DFT results

Calculations on a neutral Ni-on-Fe antisite defect (NiFe) (site 1 of 2) in orthorhombic Fe3PtNi12 (Pmmm) (32-atom simulation cell) with DFT (PBEsol) yield an average outward breathing displacement of the defect's nearest neighbours of 0.000 Å and a max. displacement of host atoms of 0.019 Å.
Calculations on rhombohedral In6Al7(10-11) surface (R-3m) (film thickness 14.3 Å) with HSE06 hybrid DFT yield a workfunction of 4.10 eV.